Relaxed structures from a DFT study of the reaction O-H* + Cu(hfac)(vtms) → O-Cu(vtms)* + Hhfac (first ligand exchange; vtms = vinyltrimethylsilane) on hydroxylated monoclinic HfO2(-111), with 2.3 terminal OH and 2.3 bridging OH per nm²

They can include metastable forms and reference structures, such as a clean host or a free molecule. Learned potentials proposed many of the starting structures, and made any amorphous part.

A slab (C5CuH23Hf36O78Si), relaxed in r2SCAN+rVV10 with the first 45 atoms held:
144
Lattice="11.8704 0 0 -4.9449 11.0328 0 0 0 30" pbc="T T F"
H 5.751 0.775 6.004
H 0.148 4.439 6
H 6.411 8.122 6.001
O 6.536 0.742 6.556
O 0.933 4.409 6.553
O 7.196 8.091 6.554
H 7.313 2.317 6.789
H 1.708 5.995 6.787
H -3.897 9.674 6.787
O 7.827 3.063 7.194
O 2.221 6.74 7.193
O -3.384 10.418 7.194
O 10.59 0.437 7.717
O 4.985 4.115 7.717
O -0.62 7.793 7.717
O 4.18 0.523 7.891
O -1.425 4.201 7.891
O 4.84 7.878 7.891
O 1.743 1.992 8.309
Hf 9.5 2.307 8.263
O 8.008 5.67 8.308
Hf 3.895 5.984 8.263
O 2.403 9.348 8.307
Hf -1.71 9.662 8.263
Hf 6.26 0.164 8.485
O 8.253 0.694 8.528
Hf 3.756 2.563 8.468
Hf 0.655 3.841 8.484
O 2.648 4.372 8.528
Hf -1.849 6.241 8.467
Hf 6.92 7.519 8.484
O -2.957 8.05 8.527
Hf 4.416 9.918 8.467
Hf 0.508 0.409 8.787
Hf 6.774 4.087 8.787
Hf 1.168 7.764 8.787
O 5.817 2.115 9.188
O 0.213 5.793 9.187
O 6.478 9.47 9.187
O -0.555 2.245 9.378
O 5.71 5.923 9.378
O 0.105 9.6 9.378
O 8.502 3.201 9.729
O 2.897 6.879 9.728
O -2.708 10.556 9.728
O 3.697 2.763 10.434
O -1.905 6.445 10.435
O 4.361 10.128 10.435
O 6.613 0.146 10.789
O 1.007 3.826 10.786
O 7.277 7.511 10.785
O 0.204 0.297 10.939
O 6.469 3.975 10.939
O 0.866 7.655 10.94
Hf 5.493 1.976 11.295
Hf -0.113 5.655 11.296
Hf 6.149 9.333 11.295
Hf -0.27 2.276 11.546
Hf 6 5.956 11.54
Hf 0.393 9.628 11.548
O 4.226 0.411 11.622
O -1.38 4.092 11.62
O 4.883 7.77 11.601
O 9.625 1.682 11.685
O 4.022 5.358 11.681
O -1.588 9.035 11.681
Hf -2.697 10.851 11.749
Hf 8.51 3.503 11.761
Hf 2.91 7.173 11.758
Hf 8.361 0.118 11.989
Hf 2.754 3.797 11.984
Hf -2.851 7.466 11.99
O 1.767 1.791 12.354
O 8.032 5.479 12.354
O 2.434 9.151 12.358
O 7.236 1.95 12.505
O 1.631 5.628 12.504
O -3.977 9.308 12.519
O 4.545 2.999 12.842
O -1.055 6.682 12.849
O 5.21 10.352 12.854
O -0.282 2.534 13.578
O 5.988 6.245 13.558
O 0.382 9.875 13.581
O 8.802 3.526 13.93
O 3.197 7.207 13.93
O -2.406 10.878 13.919
O 2.413 3.652 14.078
O -3.171 7.35 14.094
O 3.087 11.012 14.089
Hf 1.471 1.689 14.51
Hf 7.698 5.384 14.547
Hf 2.145 9.028 14.517
O 5.598 1.382 14.742
O -0.014 5.071 14.741
Hf 7.592 1.929 14.801
Hf 4.488 3.204 14.803
Hf 1.991 5.607 14.801
Hf -1.108 6.886 14.813
O 6.277 8.769 14.788
Hf -3.615 9.297 14.779
Hf 5.155 10.569 14.818
O 0.247 0.105 15.003
Hf -1.264 3.471 15.032
O 6.498 3.753 14.992
O 0.899 7.452 15.013
Hf -0.59 10.819 15.033
Hf 5.049 7.132 15.067
O 9.663 1.568 15.419
O 4.047 5.222 15.374
O -1.555 8.932 15.425
O 3.262 1.657 15.576
O -2.345 5.35 15.595
O 3.931 9.024 15.588
O 6.65 6.353 16.036
O 0.419 2.72 16.101
O 1.08 10.067 16.108
H 0.934 3.47 16.499
H 1.593 10.815 16.507
O 7.307 1.373 16.747
O 1.705 5.038 16.736
O -3.827 8.857 16.831
H 8.115 1.309 17.263
H 2.496 5.013 17.282
H -3.003 9.082 17.277
Cu 7.707 7.031 17.472
H 4.884 5.139 17.689
H 8.484 4.823 18.19
H 4.762 6.647 18.602
C 4.862 5.56 18.696
C 7.985 5.598 18.777
H -2.056 6.772 18.838
H 6.5 2.744 18.857
C 8.758 6.722 19.098
H 3.973 5.192 19.219
Si 6.402 5.089 19.656
C 6.457 3.23 19.836
H 8.447 7.404 19.886
H 5.573 2.856 20.358
H 7.336 2.914 20.403
H 6.294 7.026 21.215
C 6.346 5.94 21.322
H 5.462 5.627 21.882
H 7.226 5.705 21.924

A slab (C5CuH23Hf36O78Si), relaxed in r2SCAN+rVV10 with the first 45 atoms held:
144
Lattice="11.8704 0 0 -4.9449 11.0328 0 0 0 30" pbc="T T F"
H 5.751 0.775 6.004
H 0.148 4.439 6
H 6.411 8.122 6.001
O 6.536 0.742 6.556
O 0.933 4.409 6.553
O 7.196 8.091 6.554
H 7.313 2.317 6.789
H 1.708 5.995 6.787
H -3.897 9.674 6.787
O 7.827 3.063 7.194
O 2.221 6.74 7.193
O -3.384 10.418 7.194
O 10.59 0.437 7.717
O 4.985 4.115 7.717
O -0.62 7.793 7.717
O 4.18 0.523 7.891
O -1.425 4.201 7.891
O 4.84 7.878 7.891
O 1.743 1.992 8.309
Hf 9.5 2.307 8.263
O 8.008 5.67 8.308
Hf 3.895 5.984 8.263
O 2.403 9.348 8.307
Hf -1.71 9.662 8.263
Hf 6.26 0.164 8.485
O 8.253 0.694 8.528
Hf 3.756 2.563 8.468
Hf 0.655 3.841 8.484
O 2.648 4.372 8.528
Hf -1.849 6.241 8.467
Hf 6.92 7.519 8.484
O -2.957 8.05 8.527
Hf 4.416 9.918 8.467
Hf 0.508 0.409 8.787
Hf 6.774 4.087 8.787
Hf 1.168 7.764 8.787
O 5.817 2.116 9.188
O 0.213 5.793 9.187
O 6.478 9.47 9.187
O -0.556 2.245 9.378
O 5.71 5.923 9.378
O 0.104 9.6 9.378
O 8.502 3.201 9.728
O 2.897 6.879 9.728
O -2.708 10.556 9.728
O 3.702 2.775 10.435
O -1.906 6.444 10.435
O 4.361 10.123 10.435
O 6.617 0.157 10.784
O 1.007 3.826 10.789
O 7.274 7.503 10.788
O 0.206 0.299 10.941
O 6.47 3.975 10.94
O 0.863 7.652 10.94
Hf 5.489 1.978 11.295
Hf -0.115 5.655 11.297
Hf 6.153 9.332 11.296
Hf -0.268 2.275 11.548
Hf 5.996 5.954 11.547
Hf 0.395 9.634 11.536
O 4.221 0.416 11.594
O -1.381 4.088 11.618
O 4.885 7.769 11.616
O 9.622 1.68 11.681
Hf 8.512 3.495 11.75
O 4.021 5.359 11.685
O -1.583 9.035 11.686
Hf 2.905 7.18 11.76
Hf -2.696 10.852 11.756
Hf 8.36 0.11 11.989
Hf 2.755 3.796 11.987
Hf -2.848 7.472 11.989
O 1.77 1.799 12.354
O 8.032 5.468 12.356
O 2.429 9.156 12.351
O 7.232 1.951 12.522
O 1.631 5.628 12.506
O -3.974 9.305 12.508
O 4.55 2.994 12.855
O -1.066 6.666 12.853
O 5.211 10.358 12.851
O 0.391 9.939 13.548
O -0.279 2.529 13.581
O 5.985 6.216 13.578
O 8.804 3.521 13.918
O 3.205 7.205 13.926
O -2.412 10.894 13.922
O 2.426 3.659 14.087
O -3.192 7.329 14.086
O 3.097 11.029 14.093
Hf 1.482 1.678 14.515
Hf 7.735 5.365 14.512
Hf 2.096 9.063 14.54
O 5.619 1.418 14.797
Hf 7.595 1.94 14.782
Hf 4.495 3.216 14.818
O -0.007 5.064 14.762
Hf 1.988 5.608 14.794
Hf -1.119 6.881 14.82
O 6.25 8.752 14.75
Hf -3.617 9.291 14.794
Hf 5.155 10.564 14.815
O 0.238 0.1 15.013
Hf -1.253 3.466 15.038
O 6.514 3.781 15.01
Hf 5.001 7.15 15.035
O 0.895 7.434 14.954
Hf -0.562 10.815 15.05
O 9.656 1.579 15.431
O 4.062 5.246 15.415
O -1.563 8.921 15.358
O 3.269 1.671 15.584
O -2.349 5.328 15.579
O 3.916 9.028 15.598
O 1.029 10.015 16.028
O 0.421 2.713 16.11
O 6.683 6.397 16.103
H 0.938 3.461 16.504
H 7.201 7.149 16.494
O 1.726 5.042 16.743
O -3.887 8.703 16.732
O 7.396 1.454 16.829
H 2.552 4.967 17.23
H -0.38 8.05 17.151
H -3.078 8.645 17.248
H 8.238 1.643 17.257
Cu 1.965 10.717 17.524
H 0.368 6.69 18.019
C -0.319 7.536 18.115
H -0.959 10.709 18.274
H -1.307 7.151 18.387
H 2.673 8.561 18.534
C 2.012 9.341 18.919
Si 0.262 8.815 19.348
C -0.878 10.304 19.288
C 2.639 10.519 19.351
H 3.723 10.602 19.374
H -1.888 10.035 19.611
H 4.409 0.082 19.935
H 7.056 0.204 19.976
H 0.925 7.235 21.146
C 0.263 8.101 21.08
H -0.739 7.776 21.37
H 0.604 8.837 21.811

A slab (C5CuH23Hf36O78Si), relaxed in r2SCAN+rVV10 with the first 45 atoms held:
144
Lattice="11.8704 0 0 -4.9449 11.0328 0 0 0 30" pbc="T T F"
H 5.751 0.775 6.004
H 0.148 4.439 6
H 6.411 8.122 6.001
O 6.536 0.742 6.556
O 0.933 4.409 6.553
O 7.196 8.091 6.554
H 7.313 2.317 6.789
H 1.708 5.995 6.787
H -3.897 9.674 6.787
O 7.827 3.063 7.194
O 2.221 6.74 7.193
O -3.384 10.418 7.194
O 10.59 0.437 7.717
O 4.985 4.115 7.717
O -0.62 7.793 7.717
O 4.18 0.523 7.891
O -1.425 4.201 7.891
O 4.84 7.878 7.891
O 1.743 1.992 8.309
Hf 9.5 2.307 8.263
O 8.008 5.67 8.308
Hf 3.895 5.984 8.263
O 2.403 9.348 8.307
Hf -1.71 9.662 8.263
Hf 6.26 0.164 8.485
O 8.253 0.694 8.528
Hf 3.756 2.563 8.468
Hf 0.655 3.841 8.484
O 2.648 4.372 8.528
Hf -1.849 6.241 8.467
Hf 6.92 7.519 8.484
O -2.957 8.05 8.527
Hf 4.416 9.918 8.467
Hf 0.508 0.409 8.787
Hf 6.774 4.087 8.787
Hf 1.168 7.764 8.787
O 5.817 2.115 9.188
O 0.213 5.793 9.187
O 6.478 9.47 9.187
O -0.555 2.245 9.378
O 5.71 5.923 9.378
O 0.105 9.6 9.378
O 8.502 3.201 9.729
O 2.897 6.879 9.728
O -2.708 10.556 9.728
O 3.698 2.764 10.435
O -1.907 6.448 10.436
O 4.357 10.117 10.433
O 6.613 0.15 10.784
O 1.007 3.825 10.789
O 7.274 7.496 10.787
O 0.205 0.302 10.935
O 6.472 3.976 10.939
O 0.866 7.656 10.94
Hf 5.49 1.975 11.296
Hf -0.117 5.657 11.297
Hf 6.156 9.331 11.296
Hf -0.269 2.275 11.544
Hf 6 5.952 11.548
O 4.225 0.413 11.62
O -1.381 4.091 11.624
O 4.89 7.767 11.628
Hf 0.394 9.634 11.554
O 9.621 1.686 11.668
O 4.02 5.357 11.671
Hf 2.908 7.173 11.748
O -1.577 9.035 11.686
Hf 8.509 3.494 11.751
Hf -2.697 10.844 11.756
Hf 8.36 0.121 11.981
Hf 2.756 3.796 11.983
Hf -2.851 7.477 11.994
O 1.771 1.79 12.357
O 8.04 5.469 12.361
O 2.435 9.15 12.351
O 7.23 1.949 12.511
O 1.633 5.632 12.502
O -3.966 9.307 12.485
O 4.553 3.004 12.85
O -1.059 6.68 12.849
O 5.216 10.386 12.831
O -0.285 2.519 13.579
O 5.98 6.175 13.582
O 0.397 9.915 13.584
O 8.798 3.513 13.924
O 3.207 7.199 13.918
O -2.409 10.886 13.948
O 2.42 3.66 14.076
O -3.192 7.323 14.097
O 3.096 11.016 14.082
Hf 1.474 1.676 14.501
Hf 7.739 5.35 14.514
Hf 2.137 9.032 14.503
O -0.005 5.056 14.739
O 6.239 8.737 14.657
O 5.589 1.391 14.783
Hf 7.585 1.921 14.814
Hf 4.491 3.218 14.811
Hf 1.987 5.604 14.796
Hf -1.11 6.882 14.813
Hf 5.159 10.561 14.793
Hf -3.619 9.26 14.85
O 0.235 0.099 15.031
Hf -1.264 3.464 15.032
O 6.51 3.768 15.026
Hf 5.012 7.151 15.023
O 0.911 7.441 14.988
Hf -0.599 10.808 15.071
O -1.505 8.894 15.348
O 9.661 1.568 15.43
O 4.052 5.242 15.414
O 3.246 1.693 15.579
O -2.341 5.324 15.577
O 3.937 9.019 15.577
O 0.421 2.724 16.111
O 6.691 6.412 16.104
O 1.127 10.039 16.084
H 0.934 3.496 16.477
H 7.208 7.147 16.515
H 1.632 10.786 16.497
O 1.689 5.024 16.734
O -3.884 8.782 16.733
O 7.312 1.329 16.755
H 8.132 1.287 17.254
H 2.486 5.002 17.271
H -1.539 10.305 17.472
H 4.544 0.688 17.553
H 0.683 1.457 17.899
Cu -4.221 10.042 17.916
H 3.11 3.044 18.105
C -0.992 10.998 18.125
C 0.996 0.787 18.706
H -0.283 10.379 18.679
C 3.235 2.735 19.147
H 10.805 0.311 19.159
Si 2.791 0.925 19.26
C -0.017 0.12 19.38
H 4.276 2.91 19.428
H 2.596 3.367 19.766
H 7.098 10.624 20.311
C 2.936 0.258 21
H -2.273 10.231 21.045
H 3.964 0.351 21.357
H 2.29 0.798 21.695
